## EuGe2-type calcium disilicide
SevenNet-0 (machine-learned potential) results
formation energy: -0.39 eV per atom
experiment: CaSi2 (C12, R-3m): formation enthalpy -151 kJ/mol (298 K)

## tetragonal LuTaO4 (lutetium tantalate) [P-4m2, No. 115]
GGA-PBE results
remark: doubtful
mean electron effective mass: 0.69 electron masses

## columbite titanium dioxide, [001] axis strained uniaxially by -0.5%
r²SCAN results
energy relative to the unstrained cell: 0.217 meV/atom
uniaxial stress, positive in tension: -1.400 GPa

## trigonal TaSi3C4 [P3m1, No. 156], [11-20] axis strained uniaxially by -0.8%
GGA-PBEsol results
density of states within about 0.4 eV of the Fermi level: 0.158 states/eV per atom
energy relative to the unstrained cell: 1.005 meV/atom
uniaxial stress, positive in tension: -3.125 GPa

## cubic Sn3SiC4 [P-43m, No. 215]
PBE+D3 results
remark: without LO-TO splitting
highest zone-center phonon frequency: 672 cm⁻¹

## tetragonal Sr3TiRuO7 (strontium titanium ruthenium oxide) [I4mm, No. 107], biaxial ε_∥ = -3%, (110) plane
SevenNet-l3i5 (machine-learned potential) results
energy relative to the unstrained cell: 19.89 meV/atom
mean in-plane stress, positive in tension: -8.272 GPa

## PbSnC2 [P-4m2]
PET-OMAD-S (machine-learned potential) results
elastic constant C44: 86.02 GPa
Poisson's ratio (Hill average): 0.258
longitudinal speed of sound in a polycrystal: 4.834 km/s
transverse speed of sound in a polycrystal: 2.762 km/s
elastic Debye temperature: 355.1 K

## rhombohedral Hf4WSi5 (hafnium tungsten silicide) [R-3m, No. 166]
r²SCAN results
formation energy: -0.37 eV per atom